Computed values

compound, symmetry, functional, result
Mg3Zr2, No. 166, r²SCAN, maximum ρλ over the transport axes 30.8 ×10⁻¹⁶ Ω m²
La2MgCoSb, P4/mmm, r2SCAN+rVV10, maximum ρλ over the transport axes 27.8 ×10⁻¹⁶ Ω m²
Y2CF, No. 10, r²SCAN, maximum ρλ over the transport axes 299 ×10⁻¹⁶ Ω m²
SrMg2Ag2Sn2, No. 166, r²SCAN, maximum ρλ over the transport axes 38.0 ×10⁻¹⁶ Ω m²
YNiAl2, No. 63, r²SCAN, maximum ρλ over the transport axes 27.2 ×10⁻¹⁶ Ω m²
Cs4AgSb2Cl12, No. 166, r2SCAN+rVV10, maximum ρλ over the transport axes 300 ×10⁻¹⁶ Ω m²
BaRhIrCu, R3m, r²SCAN, maximum ρλ over the transport axes 157 ×10⁻¹⁶ Ω m²; current spin polarisation P 14 %
CeMgAg, P-62m, r²SCAN, maximum ρλ over the transport axes 30.7 ×10⁻¹⁶ Ω m²; current spin polarisation P -23 %
Ag3Br3F, No. 63, r2SCAN+rVV10, maximum ρλ over the transport axes 549 ×10⁻¹⁶ Ω m²
Ca2Pd5Si3, Ibam, r²SCAN, maximum ρλ over the transport axes 36.8 ×10⁻¹⁶ Ω m²
SrMgZn11, No. 12, r²SCAN, maximum ρλ over the transport axes 18.2 ×10⁻¹⁶ Ω m²
BaCa3Au4, No. 123, r²SCAN, maximum ρλ over the transport axes 13.4 ×10⁻¹⁶ Ω m²
BaCaPtSi3, No. 69, r²SCAN, maximum ρλ over the transport axes 63.2 ×10⁻¹⁶ Ω m²
NiAuTe2, No. 166, r2SCAN+rVV10, maximum ρλ over the transport axes 281 ×10⁻¹⁶ Ω m²
CaRh6SiSb3, P-6m2, r²SCAN, maximum ρλ over the transport axes 28.1 ×10⁻¹⁶ Ω m²
Y3GeS2, No. 164, r²SCAN, maximum ρλ over the transport axes 27.2 ×10⁻¹⁶ Ω m²
La3PtCu3, Imm2, r²SCAN, maximum ρλ over the transport axes 18.6 ×10⁻¹⁶ Ω m²
La4PdGe, Pmmn, r²SCAN, maximum ρλ over the transport axes 29.3 ×10⁻¹⁶ Ω m²
Sr2Pd3Si2, No. 12, r²SCAN, maximum ρλ over the transport axes 296 ×10⁻¹⁶ Ω m²
Sr2IrCu3Ga4, No. 115, r²SCAN, maximum ρλ over the transport axes 34.4 ×10⁻¹⁶ Ω m²
Hf2Pd9Ag, P4/mmm, r²SCAN, maximum ρλ over the transport axes 49.7 ×10⁻¹⁶ Ω m²
TaV4W5, No. 123, r²SCAN, maximum ρλ over the transport axes 9.42 ×10⁻¹⁶ Ω m²
YSc6Zr2, No. 187, r²SCAN, maximum ρλ over the transport axes 249 ×10⁻¹⁶ Ω m²; current spin polarisation P 3 %
Ca3Ni4Zn2, No. 12, r²SCAN, maximum ρλ over the transport axes 23.5 ×10⁻¹⁶ Ω m²